ordered In<sub>0.75</sub>Ga<sub>0.25</sub>N [R-3m]; HISS; volume: 11.4 Å³ per atom
Sr<sub>2</sub>H<sub>3</sub>Br [P-3m1]; PET-OMat-S (machine-learned potential); volume: 18.4 Å³ per atom
Ca<sub>4</sub>N<sub>2</sub>ClI [P-6m2], at p = 2 GPa; MACE-MPA-0+D3(BJ) (machine-learned potential); volume: 19.7 Å³ per atom
BeCd<sub>2</sub>Te<sub>3</sub> [Cc]; SevenNet-0 (machine-learned potential); volume: 31.1 Å³ per atom